DFT results

Crystal, Space group, Method, Remark, Result
rhombohedral SrSnS2, R-3m, HSE, -, electron effective mass 0.28 m_e
XeF4, I4/m, HSE06+D3, without LO-TO splitting, highest zone-center phonon 572 cm-1